First-principles data

LiFeSn2O6 (C2/c), Ru_Fe center, 1 in 4 / DSH (remark: not the ground state) / calculated energy gap between occupied and unoccupied states 2.723 eV / net magnetic moment of the simulation cell (spin only) 16 μ_B / maximum atom-resolved spin moment 4.381 μ_B
Sn2S3Te, N substituting for S (site 2 of 3) in a sheet, 1 in 18 / DFT-PBEsol / calculated energy gap between occupied and unoccupied states 0.000 eV
MgNi4O8 (R-3m), Co_Ni center (site 2 of 2), 1 in 8 / WC (remark: doubtful: the moment doesn't fit the electron count, so bands are partly filled on this k-mesh) / calculated energy gap between occupied and unoccupied states 0.000 eV
monoclinic ZnMoO4, W_Zn center, 1 in 4 / PBE0-1/3 / calculated energy gap between occupied and unoccupied states 2.160 eV
Sr2Sb (I4/mmm) / DFT (LDA) / calculated energy gap between occupied and unoccupied states 0.000 eV
CuC2N3 (Cmcm), Pd_Cu center, 1 in 6 / HSE06+D3(BJ) / calculated energy gap between occupied and unoccupied states 1.900 eV
ZrRh3B (Pm-3m), Ti_Zr center, 25% Ti / N12 / calculated energy gap between occupied and unoccupied states 0.000 eV
Hg7Se2Te5 (Cm), neutral V_Hg center (site 7 of 7), 42-atom cell / DFT-HSE06 / calculated energy gap between occupied and unoccupied states 0.000 eV
ordered W0.5Mo0.5Se0.5Te1.5 (P3m1), Bi_Mo center (site 1 of 2), 1 in 6 / DFT-r2SCAN / calculated energy gap between occupied and unoccupied states 0.000 eV
SrTiSi2O7 (Cmcm), Fe_Si center, 1 in 8 / DD-RSH-CAM / calculated energy gap between occupied and unoccupied states 3.835 eV / net magnetic moment of the simulation cell (spin only) 4 μ_B / maximum atom-resolved spin moment 3.905 μ_B
Sc2In3AlN6 (P2/m), P substituting for N (next to 2 Al, 3 In and 1 Sc), 1 in 12 / WC / calculated energy gap between occupied and unoccupied states 0.104 eV
ordered Sn0.8Ge0.2S0.8Se0.2 (Cm) / DFT-HSE06 / calculated energy gap between occupied and unoccupied states 0.191 eV
Sc6GaN7 (I4/mmm), P substituting for N (site 3 of 4), 7.14% P / DFT-PBEsol / calculated energy gap between occupied and unoccupied states 0.000 eV
Ga4NP2As (Cm), O substituting for P (site 2 of 2), 1 in 8 / DFT-r2SCAN / calculated energy gap between occupied and unoccupied states 0.000 eV
wurtzite-stannite Cu2ZnGeS4, Pt_Cu center, 1 in 8 / HISS / calculated energy gap between occupied and unoccupied states 1.525 eV / net magnetic moment of the simulation cell (spin only) 1 μ_B / maximum atom-resolved spin moment 0.479 μ_B
ordered Cd0.2Hg0.8S0.5Se0.5 (Cm), Sb_Se center (site 2 of 5), 20% Sb / DFT-HSE06 / calculated energy gap between occupied and unoccupied states 0.000 eV
Rb2PoBr6 (I4/m), neutral V_Br center (3-fold site), 36-atom cell / DFT-HSE06 / calculated energy gap between occupied and unoccupied states 1.463 eV / net magnetic moment of the simulation cell (spin only) 1 μ_B / maximum atom-resolved spin moment 0.379 μ_B
Rb2KVOF5 (I4mm), Na_Rb center, 1 in 6 / DFT-HSE06 / calculated energy gap between occupied and unoccupied states 3.812 eV / net magnetic moment of the simulation cell (spin only) 3 μ_B / maximum atom-resolved spin moment 1.045 μ_B
beta-MoSi2 (P6222) / LDA+U / calculated energy gap between occupied and unoccupied states 0.020 eV
SnSi2 (P2/m), N_Si center (site 2 of 4), 1 in 16 / DFT-HSE06 (remark: doubtful: the moment doesn't fit the electron count, so bands are partly filled on this k-mesh) / calculated energy gap between occupied and unoccupied states 0.000 eV / net magnetic moment of the simulation cell (spin only) 0.500 μ_B / maximum atom-resolved spin moment 0.207 μ_B
Ga2SeTe2 (Cm) / r2SCAN+rVV10 / calculated energy gap between occupied and unoccupied states 0.124 eV
ordered Sr0.5Ca0.5CuF4 (I-4), Ga_Cu center (site 2 of 2), 1 in 8 / DD-r2SCANH / calculated energy gap between occupied and unoccupied states 4.649 eV / net magnetic moment of the simulation cell (spin only) 6 μ_B / maximum atom-resolved spin moment 0.889 μ_B
MgCd5Se4Te2 (P3m1), Cl_Se center (site 3 of 4), 1 in 12 / DFT-PBEsol / calculated energy gap between occupied and unoccupied states 0.000 eV
Cd2OS (I-42d) / DFT-PBEsol / calculated energy gap between occupied and unoccupied states 0.175 eV
Pb7S2Se3Te2 (P-1), Br substituting for Se (site 1 of 2), 1 in 6 / DFT (LDA) / calculated energy gap between occupied and unoccupied states 0.000 eV
Pb5SSe3Te (Cm), neutral Se vacancy (site 2 of 3), 30-atom cell / DFT-PBEsol / calculated energy gap between occupied and unoccupied states 0.147 eV
PdGeS3 (C2/m), Bi_Ge center, 1 in 6 / DFT-HSE06 / calculated energy gap between occupied and unoccupied states 0.739 eV / net magnetic moment of the simulation cell (spin only) 1 μ_B / maximum atom-resolved spin moment 0.297 μ_B
MgAg2SnS4 (P-42m), Cl_S center, 1 in 16 / mBEEF / calculated energy gap between occupied and unoccupied states 0.352 eV
ordered NbAs0.25P0.75 (Pc) / DFT-HSE06 (remark: doubtful) / calculated energy gap between occupied and unoccupied states 0.290 eV
In4Ga3As6Sb (Cm) / DFT-r2SCAN / calculated energy gap between occupied and unoccupied states 0.000 eV
NbTe4 (C2/c), Co_Nb center, 1 in 6 / DFT-r2SCAN (remark: doubtful: the moment doesn't fit the electron count, so bands are partly filled on this k-mesh) / calculated energy gap between occupied and unoccupied states 0.000 eV
Bi2Ge3O9 (P63/m), P substituting for O (next to 1 Ge), 1 in 18 / HISS / calculated energy gap between occupied and unoccupied states 2.292 eV / net magnetic moment of the simulation cell (spin only) 1 μ_B / maximum atom-resolved spin moment 0.445 μ_B